Simulation summary

the (110) CrFeRh2 surface in Pmmm (4.2 Å film) was studied in DFT-PBEsol (remark: doubtful), where its density of states within about 0.2 eV of the Fermi level equals 1.059 states/eV per atom, its spin polarisation near the Fermi level equals -33.18 % and its largest spin moment on one atom equals 2.763 μB.
Within r2SCAN0, neutral H(i) in ZrHfS2Se2 in P-3m1 (24-atom cell) is found to have a computed widest gap near the Fermi level of 0.610 eV and a computed gap between filled and empty levels of 0.000 eV.
Within DFT-PBEsol, N substituting for C in Al2CS in R3m (1 in 7) is found to have a substitution energy of -2.0 eV.
Within rev-vdW-DF2, As substituting for Te (next to 3 Nb) in NbHfTe4 in P-6m2 (6.25% As) is found to have a lattice constant a of 3.787 Å, a lattice constant c of 13.91 Å, a mean distance from the doped site to its 3 nearest neighbours of 2.631 Å and a change in volume per atom of 0.936 %.
the (010) Ga3P2As surface in Imm2 (5.9 Å film) was studied in revPBE, where its electron affinity equals 4.6 eV.
the (10-10) Co2NiSi6 surface in P-3m1 (9.8 Å film) was studied in DFT-PBEsol, where its mean distance to the nearest neighbour equals 2.276 Å, its distance between the film's outermost nuclei equals 8.613 Å and its shortest distance between two atoms equals 2.249 Å.
Within DFT-r2SCAN, Zn(In) in a sheet of InSe (indium(II) selenide) (1 in 24) is found to have a net spin moment of the cell of 1 μB and a largest spin moment on one atom of 0.097 μB.
The (11-20) surface of PtAs2 (platinum diarsenide) in P-3m1 (5.4 Å film) was studied in DFT-PBE, where its density of states within about 0.2 eV of the Fermi level equals 0.500 states/eV per atom.
Within DFT-PBE, the (100) surface of BiSbSe3 in Pnma (17.4 Å film) is found to have a computed smallest direct gap of 1.018 eV.
Within TPSS, InBN2 in P3m1 is found to have an electron effective mass of 0.14 m_e.
Sc substituting for Ta in TaWS4 in P-3m1 (1 in 6) was studied in PBE+D3(BJ), where its density of states within about 0.4 eV of the Fermi level equals 0.289 states/eV per atom.
AlIn2BN4 in Cm was studied in DFT-PBE (remark: doubtful), where its mean electronic relative permittivity equals 8.169 and its long-wavelength refractive index (mean over directions) equals 2.858.
Ti(In) (next to 4 As) in In2GaPAs2 in Imm2 (1 in 10) was studied in DFT-r2SCAN (remark: doubtful), where its net spin moment of the cell equals 1 μB.
Cd substituting for Al in Ba2AlTaO6 in P4/mmm (1 in 4) was studied in DFT-PBE, where its lattice constant a equals 4.027 Å, its lattice constant c equals 8.708 Å, its mean distance from the doped site to its 6 nearest neighbours equals 2.320 Å and its change in volume per atom equals 7.382 %.
ordered Ti0.5Zr0.5O2 in P21/c was studied in DFT-PBEsol, where its density equals 4.888 g/cm³, its mean distance to the nearest neighbour equals 1.970 Å, its lattice constant a equals 5.611 Å, its lattice constant b equals 4.748 Å, its lattice constant c equals 5.626 Å and its β of the conventional cell equals 113.0 °. Experimentally, Ti0.5Zr0.5O2 (orthorhombic, Pbcn) has a density of 5.15 g/cm³ (theoretical density from unit cell).
Within DFT (LDA), a sheet of Mo2SSe2Te in P21/m (1 layer) (remark: doubtful: it includes the strain energy of another functional's geometry) is found to have a formation energy of -0.6 eV/atom.
Within DFT-PBE, ordered Mg0.5Zn0.5O in Pmc21 is found to have a volume of 12 Å³/atom.
A 2D form of Nb2W2S4Te3Se was studied in MACE-MPA-0 (machine-learned potential), where its formation energy equals -0.6 eV/atom.
Within DFT (LDA), Sb(Te) in ordered CdSe0.5Te0.5 in R3m (under -1.2% of biaxial strain in the (0001) plane ({111} on the underlying cubic axes), 1 in 7) (remark: doubtful: it includes the strain energy of another functional's geometry) is found to have a substitution energy of 1.6 eV.
Neutral V(Ni) (site 4 of 5) in Mn3Co2Ni7 in P2/m (24-atom cell, from the pure elements) was studied in DFT-r2SCAN, where its formation energy equals 2.0 eV.
Within HSE06@PBE, the (001) surface of LuTaO4 (lutetium orthotantalate) in P2/c (7.9 Å film) is found to have a computed band gap of 5.0 eV.
Within SevenNet-l3i5 (machine-learned potential), the (100) Th2S3-type dititanium trioxide surface (15.6 Å film) is found to have a surface energy of 1.3 J/m2.
A (001)-oriented film of Nb (columbium) (about 10 Å thick) was studied in PW91, where its computed band gap equals 0.0 eV.
Within DFT-PBE, the (11-20) ordered AlP0.75As0.25 surface in R3m (3.9 Å film) is found to have an ionization potential of 5.9 eV.